Calculated properties

## Hf<sub>2</sub>ZrTiN<sub>4</sub> in #65
PBEsol results
density of states within about 0.4 eV of the Fermi level: 0.354 states/eV per atom

## Cd<sub>3</sub>Se<sub>2</sub>Te in #156, Sb<sub>Te</sub>, 1 in 4
revPBE+D3(BJ) results
remark: doubtful: the moment doesn't fit the electron count, so bands are partly filled on this k-mesh
net spin moment of the cell: 0.556 μB
largest spin moment on one atom: 0.278 μB